First-principles data

tetragonal BaCu2Sb2 in P4/nmm, No. 129, structure optimized with r2SCAN by r2SCAN + spin-orbit coupling => average Fermi velocity 7.77 ×10⁵ m/s
surface-hydroxylated m-HfO2(-111) (2.3 OH_t and 2.3 OH_br per nm²), C atom (in C12H27HfO3; bonded to 3 H and C; one of 9 alike) of the adsorbed product of the step O-H* + Hf(OtBu)4 → O-Hf(OtBu)3* + tBuOH, areal coverage of 0.76 per square nanometer by r2SCAN+rVV10 (remark: the product may have lower forms) => C–H bond length 1.09 Å, C–C bond length 1.53 Å, vertical position with respect to the top non-H surface atom prior to adsorption 4.0 Å
reaction [SnF3(OH)3]²⁻ + HF ⇌ [SnF4(OH)2]²⁻ + H2O in aqueous solution by ωB97M-V/SMD//B3LYP-D4 with 12 explicit outer waters plus a DLPNO-CCSD(T) correction found without them (remark: not checked against measurements, and ωB97M-V/SMD's mean absolute error on binding constants is 1.8 log units) => log K at 25 °C 5.5
clean TiN(100) surface, tetrakis(dimethylamido)hafnium adsorbed on a full inhibitor layer of aniline (bound by aniline → C6H6N* + ½ H2; 4.5 per nm²), less one molecule per cell,, in-plane cell area 1.78 nm² by transition-state theory on r2SCAN+rVV10 (remark: not checked against measurements; with estimated vibrations) => log10(k_des/s⁻¹) for molecular desorption at 150 °C 12.0
bare Co(0001) surface, Mo atom (in MoO2; bonded to 2 O, and to 3 Co of the surface) of the adsorbed product of the step MoO2Cl* → MoO2* + Cl* (earlier: MoO2Cl2 dissociates at its bond to Cl), areal coverage of 1.19 per square nanometer by r2SCAN on r2SCAN+rVV10 geometries (remark: the product may have lower forms) => ground-state q_Bader(Mo) 1.51 e, Bader charge of Mo with the core hole (hole charge included) 1.11 e, ground-state local spin moment of Mo -0.09 μ_B, local spin moment ms(Mo) with the core hole present 0.66 μ_B, Bader electron gain ΔN of the adsorbate in response to core ionization (overestimates the transferred charge) 1.21
amorphous In-Ga-Zn oxide (In:Ga:Zn = 4:2:3), O atom (bonded to 3 In and 1 Zn; 3.09 Å from the defect) at interstitial H (charge -1; as H on metal; nearest metals Zn at 1.6 Å, In at 2.1 Å, In at 2.9 Å, In at 3.0 Å and In at 3.1 Å) by r2SCAN (remark: not checked against measurements; a learned potential made the glass; usually not the lowest form at this charge; without the cell's charged background, about 0.2 eV higher per unit of positive charge; with the core hole its sign may differ) => initial-state O 1s binding energy relative to the average for oxygen in the defect-free film 0.03 eV, O 1s BE shift (initial state only, same atom, defective minus pristine) -0.10 eV
the reaction Ta(NH)Cl4* → TaNCl4* + H* on N-terminated ε-TaN(10-11) by rev-vdW-DF2 (remark: the barrier may be far too high, as the path may not begin at the reactant's lowest pose) => d(N–H) at the transition state for the bond being cleaved 1.39 Å, magnitude of the imaginary frequency at the transition state in the rigid-slab approximation 1436 cm⁻¹, Bader charge on the adsorbate in the transition state (net) -1.39 e, ZPVE correction to the forward barrier height -0.10 eV
zinc-blende InP in F-43m, Bi on In's site by r2SCAN+rVV10 with HSE06 band edges (remark: a further charge may be stable; a charge may not be stable) => maximum stable charge state, q_max 2 e
gas-phase dissociative ionization e⁻ + InMe2(OtBu) → InMe2⁺ + OtBu + 2 e⁻ by B2GP-PLYP-D3(BJ)//ωB97X-D3(BJ) (remark: not checked against measurements) => thermodynamic energy threshold E_thr at 0 K 9.33 eV
gas-phase reaction MoO2Br2 + H2 → MoO2HBr + HBr by CCSD(T)//PBE0-D3(BJ) (remark: not checked against measurements) => ΔH_rxn at 298 K 125.9 kJ/mol
antiparallel bilayer of SnS2 on GaSe with its upper layer shifted 5/12 of the cell's long diagonal from AbbA AcB stacking, sites lettered from the bottom, anions in capitals, strained to a common lattice, AbbA BaC is at 1/3 by r2SCAN+rVV10 (remark: not checked against measurements) => total energy relative to the AbbA BaC-stacked bilayer 8.73 meV per unit cell, interlayer distance between facing atomic planes 3.248 Å, potential step (top vacuum minus bottom vacuum) -64.0 mV
bare Rh(111) surface, surface Rh atom (bonded to 9 Rh, and to Zr of the adsorbate; 0.1 Å below the adsorbate-free surface's top heavy atom) beside intact adsorbed ZrCl4, areal coverage of 1.01 per square nanometer by r2SCAN on r2SCAN+rVV10 geometries => ground-state q_Bader(Rh) -0.32 e, Bader charge of Rh with the core hole (hole charge included) -0.38 e
β-Ga2O3 (010) surface without adsorbates, Mo atom (in ClMoO2; bonded to 2 O and Cl, and to 2 O of the surface) of the adsorbed product of the step MoO2Cl2 → MoO2Cl* + Cl*, areal coverage of 0.73 per square nanometer by r2SCAN+rVV10 (remark: the surface is metastable, as it has a lower form; the product may have lower forms) => smallest bond length d(Mo–O) 1.67 Å, longest Mo-O bond distance 1.78 Å, Mo–Cl bond length 2.63 Å, shortest Mo(adsorbate)–O(surface) bond length 1.84 Å, maximum Mo–O bond distance to the substrate 1.94 Å, vertical position with respect to the top non-H surface atom prior to adsorption 1.4 Å
BN in F-43m, vacancy of B, charge 0, spin 3/2, about Td symmetry by HSE06 (remark: such values missed their lab check; not corrected for spin contamination; values under 150 MHz may be the supercell's) => ZFS parameter D (spin-spin only) -1 MHz, spin-spin ZFS parameter abs(ESS) 0.00 MHz
bare Cu(111), Hf atom (bonded to 4 O, and to 2 Cu of the surface) of intact adsorbed Hf(OMe)4, coverage 1.14 per nm² by r2SCAN ΔSCF on r2SCAN+rVV10 geometries (remark: not checked against measurements; less sure for a transition metal in a compound) => core-level Hf 4f7/2 binding-energy shift (relative to Hf bonded to 4 O in gaseous Hf(OMe)4, after adding the adsorbate-free surface's work function) -0.84 eV, initial-state part of the Hf 4f7/2 shift (relative to Hf bonded to 4 O in gaseous Hf(OMe)4, after adding the adsorbate-free surface's work function) 1.47 eV, final-state (screening) part of the Hf 4f7/2 shift (relative to Hf bonded to 4 O in gaseous Hf(OMe)4, after adding the adsorbate-free surface's work function) -2.31 eV
the gas-phase reaction Ta(vinyl)F4 → TaF4 + vinyl by PBE0-D3(BJ) => Ta-C internuclear distance to the outgoing ligand in the undissociated reactant 2.114 Å, total Wiberg-Mayer bond index to the leaving ligand 0.92, inverse compliance constant of the breaking bond 255 N/m, net Bader charge on the leaving group in the reactant -0.36 e, vertical electronic dissociation energy (unrelaxed fragments) 387 kJ/mol
amorphous indium gallium zinc oxide with an atomic ratio of In:Ga:Zn = 1:1:4, O atom (bonded to 1 In, 1 Ga and 2 Zn; 2.62 Å from the defect) at interstitial H (charge -1; as a hydroxyl; nearest metals Zn at 2.3 Å, In at 2.6 Å, Ga at 2.7 Å, In at 2.8 Å and Ga at 2.8 Å) by HSE06 on r2SCAN geometries (remark: such values missed their lab check; a learned potential made the glass; it may ionize in a larger cell; metals trap two of the electrons, and in HSE06 such forms are almost never as stable as charge +1) => electric quadrupole coupling constant C_Q of the O-17 nucleus 2.28 MHz
monoclinic InGaZnO4 in P2/m, No. 10, lithium-vacancy pair (Li_Zn–Va_O), ordered cations, ground-state configuration in each charge state by HSE06 (remark: not checked against measurements) => shift of the defect formation energy on -1.5% hydrostatic volume change, q = -1, Fermi level pinned at the valence band maximum -71 meV, shift of the defect formation energy on +1.5% hydrostatic volume change, q = -1, Fermi level pinned at the valence band maximum 50 meV, strain-induced shift in formation energy under -2% in-plane biaxial strain on (001), q = -1, EF = E_VBM -41 meV, change in defect formation energy at -1% strain under uniaxial stress along [100], charge state -1, Fermi level at the VBM -21 meV, change in defect formation energy at +1% strain under uniaxial stress along [100], charge state -1, Fermi level at the VBM 10 meV
1L-HfS2 on polar 1L-CuInP2S6, (√3×√3)R30° on (1×1), polar layer strained to fit, with HfS2 on its Cu-bearing face and its dipole pointing toward that face by HSE06 on r2SCAN+rVV10 geometries (remark: not checked against measurements) => valence band maximum relative to the vacuum above (at K in the supercell's folded zone) -6.568 eV, fraction of the VBM state localized on layer 1 from the bottom 100 %, fraction of the VBM state localized on layer 2 from the bottom 0.00 %, conduction band minimum relative to the vacuum above (at M in the supercell's folded zone) -4.939 eV, layer-projected weight of the conduction band minimum (CBM) on layer 1 from the bottom 1 %, layer-projected weight of the conduction band minimum (CBM) on layer 2 from the bottom 99 %
attack by H2O2, with retention of its O–O bond, that ruptures the Mo–O bond of a MoO2(OH)-OMoO2OH cluster representing MoO3 in aqueous medium, extra explicit waters: 3, etchant: 1 M, path: new group binds to the metal first by PBE0-D3(BJ)/SMD//B3LYP-D4 (remark: this method missed its lab check; no saddle was found, so a constrained structure stands in for it; includes the metal's uptake of water; the metal may hold too few waters; forms with a further bridge, which can be much lower, were left out) => first transition-state free energy referenced to the reactants at infinite separation (molybdenum–oxygen bond formation, 25 °C) 16.1 kJ/mol
MoO(OH)* → MoO2* + H* on the Si-terminated tetragonal MoSi2(112) surface by harmonic transition-state theory on r2SCAN+rVV10//rev-vdW-DF2 (remark: the same calculation in rev-vdW-DF2 missed its lab check on barriers) => log10 k_fwd (s⁻¹) at 200 °C 1.8, log10 k_fwd (s⁻¹) at 300 °C 3.6, log10 k_fwd (s⁻¹) at 400 °C 4.9, common logarithm of the rate constant of the back reaction in s⁻¹ per site, at 300 °C and unit coverages -3.3
gallium zinc oxide (amorphous, 2 Ga per 1 Zn), Ga atom (neighbours O at 1.81, 1.85, 1.88 and 1.94 Å; nearest metal Ga at 2.79 Å; 4.61 Å from the defect) at an O vacancy holding one H (charge 0; as H on metal; the missing O was bonded to 2 Ga and 1 Zn; nearest metals Zn at 1.9 Å, Ga at 2.0 Å, Ga at 2.5 Å, Ga at 2.7 Å and Ga at 3.2 Å) by r2SCAN (remark: not checked against measurements; a learned potential made the glass; this method's Ga and In couplings were 30 to 70% too small in two measured radicals; the isotropic part lacks core polarization; this form is never the stable one in HSE06) => isotropic hyperfine parameter for ⁶⁹Ga 24.9 MHz, principal value of A(⁶⁹Ga) with the smallest magnitude 23.8 MHz, principal value of A(⁶⁹Ga) with the second-largest magnitude 24.8 MHz, principal ⁶⁹Ga hyperfine coupling constant of largest magnitude 26.2 MHz
free-standing (111) slab of polar orthorhombic (Pca21) Hf0.5Zr0.5O2 with 2 cation layers, polarization along the c axis, alternating Hf/Zr layers, per 45 Å² surface cell: 4 adsorbed H2O per side, 1 H⁺ moved from the positive to the negative side by r2SCAN+rVV10 (remark: not checked against measurements) => average bond length of 3-fold coordinated O at the positive polar surface 2.13 Å, avg. Bader charge of O (CN = 3, +P surface) -1.31 e, average bond length of 4-fold coordinated O at the positive polar surface 2.17 Å, avg. Bader charge of O (CN = 4, +P surface) -1.33 e, ⟨d(M–OH)⟩ for OH bound to 1 cation on the P+ face 2.11 Å, ⟨q_Bader⟩ for OH coordinated by 1 cation on the positive polar face -0.68 e
single gas-phase pair of neutral Rb and Xe atoms, lowest state found, V(r)/(Z_1Z_2e²/4πε_0r) by scalar-relativistic r2SCAN (remark: not checked against measurements) => screening function Φ(R = 0.3 Å) 0.121, screening function Φ(R = 0.35 Å) 0.0962, screening function Φ(R = 0.4 Å) 0.0756, screening function Φ(R = 0.45 Å) 0.0606, screening function Φ(R = 0.5 Å) 0.0498, screening function Φ(R = 0.6 Å) 0.0349